DFT results

formula  space group  case  functional  lowest optical phonon at the zone centre (negative if imaginary) [cm⁻¹]
CdZr₄Sc  Cmmm, #65  keeping the ScZr₄In lattice  PET-MAD-S 1.6 (machine-learned potential)  96.81
zincblende ZnTe  -  [001], [110] shear strain component = +3%  PBEsol  179.3